Al2Se5 (I4/m)
functional: PET-OMAD-S (machine-learned potential)
cell volume per atom: 24 Å³/atom

MgZn2SSeTe (P1)
functional: GGA-PBEsol
Voigt–Reuss–Hill shear modulus: 22.15 GPa
Hill-averaged Young's modulus: 58.70 GPa
ω_max(Γ) of the simulation cell: 342.9 cm⁻¹
energy relative to the composition-weighted average of Zn3SSeTe and Mg3SSeTe in their Cm forms: 19.46 meV atom⁻¹
VRH Poisson's ratio: 0.325
longitudinal wave speed cL in a polycrystal: 4.359 km/s

NbMoAs2 (niobium molybdenum arsenide) (Imm2)
functional: HSE06 hybrid DFT
electronic DOS in a window of about ±0.2 eV centered on the Fermi energy: 0.299 states/eV per atom
average vF: 5.644 10⁵ m/s

RbLiTeCl6 (P312)
functional: HSE06 hybrid DFT
calculated lowest direct bandgap: 3.957 eV

intermetallic CuNi3Al4 (Cmmm)
functional: r2SCAN meta-GGA
theoretical density: 6.013 g/cc
avg. NN distance rNN: 2.487 Å
lattice parameter along the a axis: 5.744 Å
b-axis lattice constant: 11.54 Å
cell parameter along the c axis: 2.895 Å
mean distance d_avg of the 14 nearest atoms from the Cu site: 2.682 Å

Al4PAs2Sb (I-42m), +3% uniaxial strain along [100]
functional: DD-RSH-CAM
calculated lowest direct bandgap: 1.697 eV

GaAlBP3 (P3m1), at 4 GPa
functional: B1WC
calculated energy band gap: 1.6 eV

SnCd3Te4 (tin cadmium telluride) (I-42m)
functional: GGA-PBEsol
remark: without LO-TO splitting
maximum zone-center phonon frequency (no LO-TO splitting): 146 cm⁻¹

MgCdHgSnO4 (Cm)
functional: GGA-PBEsol
electronic DOS in a window of about ±0.2 eV centered on the Fermi energy: 0.121 states/eV per atom

TaSiP (P4/nmm)
functional: r2SCAN meta-GGA
calculated energy band gap: 0.0 eV

Ca2TeCl2 (P-3m1)
functional: DFT-LDA
cell volume per atom: 26 Å³/atom

intermetallic NbPt (P4/nmm)
functional: GGA-PBEsol
minimum optical phonon frequency ω_min at the Γ point (imaginary modes negative): 73.75 cm⁻¹
phonon-induced electrical resistivity parallel to the basal plane at 300 K: 12.21 uOhm cm
c-axis ρe-ph at 300 K: 21.37 uOhm cm
λep: 0.387
electronic MFP λe (T = 300 K): 7.828 nm